InSe on SnS; r2SCAN+rVV10 with HSE06 band edges (remark: this method failed a lab check: barrier for holes); E$_{v}$(SnS) - E$_{v}$(InSe) 1.33 eV
Pm-3m PbTiO3(100) on Fm-3m MgO(100); r2SCAN+rVV10 with HSE06 band edges; E$_{v}$(PbTiO$_{3}$) - E$_{v}$(MgO) 0.182 eV; E$_{c}$(PbTiO$_{3}$) - E$_{c}$(MgO) -3.80 eV
MgF$_{2}$(110) (rutile type)/Cd(0001) interface; r2SCAN+rVV10; vertical distance across the interface 2.51 Å
bilayer with MoTeS on top of ZrSSe; r2SCAN+rVV10; interlayer binding energy per unit area 15.7 meV Å⁻²; d$_{interlayer}$ 3.35 Å; interfacial dipole step ΔV -0.00649 eV
Cu(111) on top of La$_{3}$TaO$_{7}$(001), fit 2; r2SCAN+rVV10; shortest nearest-neighbor distance across the interface 1.98 Å; interface dipole barrier 1.30 eV
ZnGeAs$_{2}$(110) on top of GaAs(110); r2SCAN+rVV10; work of separation per unit area 1.67 J/m2; shortest nearest-neighbor distance across the interface 2.42 Å; interface dipole barrier 0.0766 eV
Ca$_{4}$N$_{2}$S [#63]; r2SCAN+rVV10; calculated density 2.80 g/cm^3; formation energy with respect to competing phases 12 meV/atom; crystal binding energy relative to isolated atoms 4.49 eV atom⁻¹
CuBSe$_{2}$(101)/Si(110) interface, fit 3; r2SCAN+rVV10 with HSE06 band edges; E$_{v}$(CuBSe$_{2}$) - E$_{v}$(Si) -0.217 eV; E$_{c}$(CuBSe$_{2}$) - E$_{c}$(Si) 1.01 eV
Pnma GdGaO3(100) on I-42d CuGaS2(110); r2SCAN+rVV10; work of separation per unit area 1.26 J/m2; shortest nearest-neighbor distance across the interface 1.91 Å; interface dipole barrier -1.29 eV
Zr(0001) contact to LaRhO$_{3}$(110); r2SCAN+rVV10 with HSE06 band edges (remark: this method failed a lab check: a barrier's change between two metals on one substrate); n-type Schottky barrier 0.341 eV; p-type Schottky barrier 1.81 eV
ZnO(10$\bar{1}$0) (wurtzite type)/Os(0001) interface; r2SCAN+rVV10 (remark: this method failed a lab check: a work of adhesion's change between two substrates); interface separation energy 1.85 J/m2; adhesion energy W$_{ad}$ (capped at twice the metal's surface energy) 1.85 J/m2; Young's contact angle 120 deg
NaTmS$_{2}$(0001)/MoSe$_{2}$(0001) interface; r2SCAN+rVV10 with HSE06 band edges (remark: 4f levels left out); E$_{v}$(NaTmS$_{2}$) - E$_{v}$(MoSe$_{2}$) 0.833 eV; E$_{c}$(NaTmS$_{2}$) - E$_{c}$(MoSe$_{2}$) 2.60 eV